First-principles data

According to PBEsol on r²SCAN+rVV10 geometries, In/Sb co-substituted rutile TiO₂ (4 In and 4 Sb per 8 f.u., each replacing one Ti) (lowest arrangement found, stress-free, space group P-421m, the ideal rutile cell's axes a ≤ b) (remark: not checked against measurements) has a site-averaged aa component of the In Born effective charge tensor of 3.25 e, a ⟨Z*_bb⟩ of In of 3.25 e, a mean Z*_cc(In) of 3.98 e, a site-averaged aa component of the Sb Born effective charge tensor of 4.98 e, a ⟨Z*_bb⟩ of Sb of 4.98 e and a mean Z*_cc(Sb) of 4.84 e.